1. CO_ads → C_ads + O_ads on Mo(110) (C precoverage = 8.9 nm⁻²), simulation cell of 1.12 nm² in the surface plane: RPBE//rev-vdW-DF2 (remark: the surface itself rearranges; the layer rearranges into a higher form than its reference, and a lower one may exist; the layer has a lower arrangement that the search missed; may include a further rebuilding of the surface) activation barrier from the adsorbed reactant 0.75 eV, reverse activation barrier from the separately adsorbed products 2.21 eV
2. CHC(ads) → CH(ads) + C(ads) on Ru(10-15): rev-vdW-DF2 (remark: this method missed its lab check) activation barrier from the adsorbed reactant 1.33 eV